| crystal | space group | case | method | remark | result |
|---|---|---|---|---|---|
| Y2RhPd | P4/mmm, tetragonal | Ni substitutional on Pd, 1 in 8 | r2SCAN meta-GGA | - | a-axis lattice constant 3.438 Å; lattice constant c 6.955 Å; average of the 8 shortest interatomic distances from the doping site 2.984 Å; change in cell volume per atom -0.620 % |
| La4AlSn3 | Pmm2, orthorhombic | Cd substitutional on Al, 1 in 4 | rMS-RPBEl | - | density of electronic states g(E) within roughly 0.4 eV on either side of the Fermi level 0.855 states/eV per atom |
| Co7Cu2Ag | Amm2, orthorhombic | - | optPBE-vdW | - | density of electronic states g(E) within roughly 0.4 eV on either side of the Fermi level 1.010 states/eV per atom; spin polarisation in the vicinity of the Fermi level -63.55 %; max. atomic spin moment ms 1.636 μB |
| PtNi5Al6 | Cmmm, orthorhombic | - | HSE06 hybrid DFT | - | density of electronic states g(E) within roughly 0.4 eV on either side of the Fermi level 0.305 states/eV per atom |
| TaSe2 | P-6m2 | Cl substituting for Se (site 1 of 4), 1 in 24 | r2SCAN+D3(BJ) | - | a-axis lattice constant 3.439 Å; lattice constant c 25.64 Å; average of the 3 shortest interatomic distances from the doping site 2.557 Å; change in cell volume per atom -0.447 % |
| delafossite AgInO2 | - | Ta substitutional on Ag, 1 in 7 | r2SCAN meta-GGA | doubtful: differences from other cells or methods may come from unequal k-meshes, smearings or other settings | max. atomic spin moment ms 0.723 μB |
| Tl2HfBr2I4 | C2/m, monoclinic | - | HSE06 hybrid DFT | - | V/N 40.4 A^3/atom |
| MgPt5Al2 | I4/mmm, tetragonal | (100) face, 10.0 Å film | DFT (PBEsol) | - | γ_surf 1.89 J/m2 |
| Li2Ag2TiS4 | I-42m, tetragonal | Sb substitutional on Ti, 1 in 4 | MS0 | doubtful: it includes the strain energy of another functional's geometry | substitution energy E_sub 5.70 eV |
| Ta4Ru3Al | P4/mmm, tetragonal | (110) face, 8.5 Å film | HSE06 hybrid DFT | - | calculated energy gap 0.00 eV |
| Cu4Zn2Si2TeSe7 | P1 | far pair | vdW-DF2 | doubtful: it includes the strain energy of another functional's geometry | binding energy Eb of the defect pair (negative for attraction) -0.047 eV |
| FeCoNi2 | P-3m1, trigonal | (11-20) face, 3.7 Å film | HSE06 hybrid DFT | doubtful: the run may have ended in a false, metastable or unconverged electronic or spin state | density of electronic states g(E) within roughly 0.2 eV on either side of the Fermi level 0.267 states/eV per atom; spin polarisation in the vicinity of the Fermi level -9.53 % |
| tetragonal scheelite BiVO4 | I41/a, tetragonal | Mn substitutional on vanadium, 1 in 4 | DFT (PBEsol) | - | total spin moment ms of the cell 2 μB; max. atomic spin moment ms 1.430 μB |
| Cu3PS2Se2 | Pmn21, orthorhombic | I substitutional on Se (site 1 of 2), 1 in 8 | HSE06 hybrid DFT | - | calculated largest eigenvalue gap in the neighborhood of the Fermi level 0.791 eV; calculated energy of the lowest unoccupied state relative to the highest occupied state 0.791 eV; total spin moment ms of the cell 1 μB; max. atomic spin moment ms 0.230 μB |
| Mg3Ag2Ga9 | C2/m, monoclinic | Pb substitutional on Ag, 1 in 4 | DFT (PBEsol) | - | density of electronic states g(E) within roughly 0.4 eV on either side of the Fermi level 0.345 states/eV per atom |
| CaAgGe2 | P21/m, monoclinic | (010) face, 8.5 Å film | HSE06 hybrid DFT | - | calculated energy gap 0.00 eV |
| HfIrAl2 | Cmcm, orthorhombic | Ru substitutional on Ir, 1 in 8 | r2SCAN meta-GGA | - | density of electronic states g(E) within roughly 0.4 eV on either side of the Fermi level 0.467 states/eV per atom |
| Sb4SeTe5 | - | neutral missing Te atom (site 2 of 3) in a sheet, 20-atom cell | HSE06@PBE | doubtful | conduction band minimum below the vacuum level 4.21 eV |
| Ti5Se4 | I4/m, tetragonal | (001) face, 6.9 Å film | r2SCAN meta-GGA | - | calculated energy gap 0.00 eV |
| Cu4Al | P213, cubic | Pb substitutional on Al, 1 in 8 | r2SCAN meta-GGA | - | a-axis lattice constant 6.302 Å; average of the 12 shortest interatomic distances from the doping site 2.679 Å; change in cell volume per atom 2.701 % |
| Zr8C4O | P-4m2, tetragonal | - | DFT-LDA | - | density of electronic states g(E) within roughly 0.4 eV on either side of the Fermi level 0.550 states/eV per atom |
| Co2Ni2InSb | P-6m2, hexagonal | (11-20) face, 4.2 Å film | PBEsol+DMFT | not the ground state | largest local d moment surviving at long times in the paramagnet 0.941 μB; highest instantaneous on-site magnetic moment of the d electrons 1.608 μB; effective mass enhancement 2.594 |
| Y3Cu2 | Cmmm, orthorhombic | (110) face, 12.7 Å film | r2SCAN meta-GGA | - | workfunction 3.19 eV |
| ScNiGa2 | Cmcm | (001) surface, 6.4 Å film | r2SCAN meta-GGA | - | γ_surf 1.83 J/m2 |